Calculated properties

| Crystal | System | Functional | Remark | Result |
|---|---|---|---|---|
| Ga segregated to the coincidence interface between Mo(110) and body-centered cubic Ta(110) | Γ = 1/0.63 atoms/nm², 9:8 interface supercell, twisted by 19.5°, Ta lattice strained 1.1% and 1.1% | r2SCAN | not checked against measurements; an idealized interface, with no sites tried inside the Ta; an atom of the conductor has entered the other material | energy change on moving the solute from a substitutional site in bulk molybdenum to the tantalum fracture surface (negative if bound) -1.53 eV |
| Mn at the Σ5 (001) twist grain boundary in bcc Mo | one impurity atom per 0.99 nm² | r2SCAN | not checked against measurements | surface segregation energy from a substitutional site in bulk Mo, solute left at its as-cleaved site (negative if bound) -0.88 eV |